Simulation summary

According to DD-PBE0 on HSE06 geometries, a complex of Sc replacing Hf and a H interstitial defect in HfO₂ (space group Pca2₁) (charge -1, spin 1/2, about C1 symmetry, nucleus: Hf with 7 O at 2.04 to 2.26 Å, 2.6 Å from the atom with the most spin) (remark: hardly checked against measurements for such a metal; this charge is never the stable one; the electron may be partly the host's own; the orbital term is left out, and may be large; the isotropic part lacks core polarization) has an isotropic hyperfine coupling constant of ¹⁷⁷Hf of 14.7 MHz and a dipolar ¹⁷⁷Hf hyperfine coupling constant T (A∥ = a_iso + 2T) of 9.43 MHz.